Computed values

rev-vdW-DF2 gives Si$_3$H$_8$ on Si-terminated tetragonal WSi$_2$(112) with 14.5 preadsorbed F atoms per nm² (1.24 nm² cell) (remark: this method missed its lab check on clean surfaces; the surface itself rearranges; the layer rearranges into a lower form than its reference; the layer has a lower arrangement that the search missed; may include a further rebuilding of the surface) a ΔE$_{ads}$ (negative for stable adsorption) of -0.38 eV and an E$_{ads}$ − E$_{ads}$(clean surface), positive if weaker of 0.17 eV.
optB88-vdW//rev-vdW-DF2 gives NO adsorbed on the Ru(0001) surface precovered with 5.9 × 10^14 Cl atoms/cm² (1.02 nm² cell) (remark: the same calculation in rev-vdW-DF2 missed its lab check on clean surfaces) a ΔE$_{ads}$ (negative for stable adsorption) of -2.66 eV and an E$_{ads}$ − E$_{ads}$(clean surface), positive if weaker of 0.13 eV.